Calculated properties

RPBE//rev-vdW-DF2 gives the reaction AlCpI* → AlI* + (Cp)* on Al/Co-terminated CoAl(110) (remark: may include the slab's own magnetism; the program warned about an electronic state) an E_TS − E_IS, with the adsorbed reactant as initial state of 0.38 eV. rev-vdW-DF2 gives the reaction MoO2Br2* → MoO2Br* + Br* on Mo(110) precovered with 5.3 Br per nm² (1.12 nm² cell) (remark: this method missed its lab check on clean surfaces' barriers; the layer rearranges into a higher form than its reference, and a lower one may exist; the barrier may be too high, as the path starts above the reactants' lowest state) an E_TS − E_IS, with the adsorbed reactant as initial state of 0.46 eV. RPBE//rev-vdW-DF2 gives the rearrangement of Ti(NH)I4* into Ti(HI)NI3* on the N/Ti termination of TiN(100) (remark: a much lower path may exist; only an estimate, as no saddle converged) an E_TS − E_IS, with the adsorbed reactant as initial state of 4.27 eV. r²SCAN+rVV10//rev-vdW-DF2 gives the reaction SiF3N(CH3)2* → SiF2N(CH3)2* + F* on Co/Si-terminated CoSi(100) (remark: the same calculation in rev-vdW-DF2 missed its lab check; the slab's lower magnetic state isn't used) an E_TS − E_IS, with the adsorbed reactant as initial state of 0.77 eV and a transition-state energy relative to the gas-phase reactant of -0.32 eV. optB88-vdW//rev-vdW-DF2 predicts that the reaction HF* → F* + H* on Ir(211) (remark: the same calculation in rev-vdW-DF2 missed its lab check) has an E_TS − E_IS, with the adsorbed reactant as initial state of 0.34 eV and a transition-state energy relative to the gas-phase reactant of 0.05 eV. rev-vdW-DF2 gives the reaction W(CH2)* → W* + CH2* on Si-terminated tetragonal WSi2(112) (remark: this method missed its lab check) an E_TS − E_IS, with the adsorbed reactant as initial state of 1.32 eV. RPBE//rev-vdW-DF2 gives acac detachment on Al/Rh-terminated RhAl(110) (Al(N(CH3)2)(acac) → Al(N(CH3)2) + acac, all species adsorbed) (acac: acetylacetonate) (remark: DFT didn't follow the whole path) an E_TS − E_IS, with the adsorbed reactant as initial state of 1.52 eV. rev-vdW-DF2 predicts that the reaction BO* → B* + O* on Si-terminated MnP-type RhSi(011) (axes b < a < c) (remark: this method missed its lab check) has an E_TS − E_IS, with the adsorbed reactant as initial state of 2.55 eV. RPBE//rev-vdW-DF2 predicts that Rh–ring bond cleavage in adsorbed Rh(cyclo[CH2CHCHCHCHCH]) on Rh(211), giving Rh* and cyclo[CH2CHCHCHCHCH]* has an E_TS − E_IS, with the adsorbed reactant as initial state of 0.61 eV. optB88-vdW//rev-vdW-DF2 gives the dissociation step *SiHCH3 → *CH3 + *SiH on the (0001) facet of Ru (remark: the same calculation in rev-vdW-DF2 missed its lab check; a bond is so stretched that an adsorbate may be little more than its pieces; the barrier may be far too high, as the path may not begin at the reactant's lowest pose) an E_TS − E_IS, with the adsorbed reactant as initial state of 1.09 eV. rev-vdW-DF2 predicts that the elementary step Ni(NO)* → Ni* + NO* on the Al/Ni-terminated NiAl(110) slab (remark: this method missed its lab check; an earlier saddle may be higher) has an E_TS − E_IS, with the adsorbed reactant as initial state of 0.73 eV. optB88-vdW//rev-vdW-DF2 predicts that the reaction AlH(N(CH3)2)2* → Al(N(CH3)2)2* + H* on Al/Sc-terminated Al3Sc(111) (remark: the same calculation in rev-vdW-DF2 missed its lab check) has an E_TS − E_IS, with the adsorbed reactant as initial state of 0.42 eV and a transition-state energy relative to the gas-phase reactant of -1.75 eV. rev-vdW-DF2 gives the reaction Ta(CH3NCH2)(N(CH3)2)4* → Ta(N(CH3)2)4* + CH3NCH2* on Si-terminated TaSi2(10-12) (remark: this method missed its lab check; an earlier saddle may be higher) an E_TS − E_IS, with the adsorbed reactant as initial state of 1.03 eV. rev-vdW-DF2 predicts that the reaction Mo((CH3)3CN)(NH2)* → Mo(NH2)* + (CH3)3CN* on Mo/N-terminated β-Mo2N(001) (remark: this method missed its lab check; the program warned about an electronic state) has an E_TS − E_IS, with the adsorbed reactant as initial state of 1.61 eV. RPBE//rev-vdW-DF2 gives the splitting of surface-bound H2O into adsorbed OH and one hydrogen adatom on the silicon-terminated (112) face of tetragonal MoSi2 precovered with 12.1 oxygen atoms per square nanometer (lateral cell area: 1.24 nm²) (remark: the surface itself rearranges; the layer has a lower arrangement that the search missed; may include a further rebuilding of the surface) an E_TS − E_IS, with the adsorbed reactant as initial state of 0.84 eV. RPBE//rev-vdW-DF2 predicts that ZnCl* dissociation to Zn* and Cl* on the Cu(111) surface has an E_TS − E_IS, with the adsorbed reactant as initial state of 0.61 eV. RPBE//rev-vdW-DF2 predicts that the reaction cyclo[C(CH3)(SiH2)CHCHCHCH]* → (MeCp)* + SiH2* on Sc/Si-terminated ScSi(010) (axes c < a < b) (remark: the program warned about an electronic state) has an E_TS − E_IS, with the adsorbed reactant as initial state of 0.28 eV. r²SCAN+rVV10//rev-vdW-DF2 gives scission of CH3CH2CH2CH3* into CH3CH2CH2CH2* and H* on γ-TiAl(110) terminated by Al (remark: the same calculation in rev-vdW-DF2 missed its lab check; the slab's lower magnetic state isn't used) an E_TS − E_IS, with the adsorbed reactant as initial state of 1.56 eV and a transition-state energy relative to the gas-phase reactant of 1.23 eV. rev-vdW-DF2 predicts that cyclo[CH2CH2CH2CH2CH]_ads → cyclo[CH2CH2CH2CHCH]_ads + H_ads at the Al/Ir-terminated IrAl(110) surface (remark: this method missed its lab check) has an E_TS − E_IS, with the adsorbed reactant as initial state of 0.46 eV. RPBE//rev-vdW-DF2 gives the reaction CH2OH* → CHOH* + H* on Si-terminated C49-TiSi2(021) (axes a < c < b) an E_TS − E_IS, with the adsorbed reactant as initial state of 1.17 eV. optB88-vdW//rev-vdW-DF2 gives the loss of one H atom from adsorbed CH3CH2CH2 to the Pt(111) surface, leaving CH3CH2CH* and H* (remark: the same calculation in rev-vdW-DF2 missed its lab check) an E_TS − E_IS, with the adsorbed reactant as initial state of 0.79 eV. rev-vdW-DF2 gives the reaction Ti(N(CH3)2)2(C2H5)Cl* → Ti(N(CH3)2)2(C2H4)Cl* + H* on Al-terminated Al3Ti(110) (remark: this method missed its lab check; further bonds break past the saddle) an E_TS − E_IS, with the adsorbed reactant as initial state of 0.53 eV. RPBE//rev-vdW-DF2 gives the reaction (Cp)* → cyclo[CCHCHCHCH]* + H* on Si-terminated IrSi(011) (axes b < a < c) an E_TS − E_IS, with the adsorbed reactant as initial state of 1.11 eV. optB88-vdW//rev-vdW-DF2 gives AlBr* → Al* + Br* on Al-terminated Al3Ta(110) (remark: the same calculation in rev-vdW-DF2 missed its lab check; the surface itself rearranges; the saddle is mainly another motion than the bond's breaking) an E_TS − E_IS, with the adsorbed reactant as initial state of 0.14 eV. r²SCAN+rVV10//rev-vdW-DF2 gives the reaction HCl* → Cl* + H* on Si-terminated Mo3Si(110) (remark: the same calculation in rev-vdW-DF2 missed its lab check; the saddle is mainly another motion than the bond's breaking) an E_TS − E_IS, with the adsorbed reactant as initial state of 0.06 eV and a transition-state energy relative to the gas-phase reactant of -0.26 eV. rev-vdW-DF2 predicts that the reaction CoCp(CO)* → Co(Cp)* + CO* on Co/Si-terminated CoSi2(110) (remark: this method missed its lab check) has an E_TS − E_IS, with the adsorbed reactant as initial state of 0.61 eV.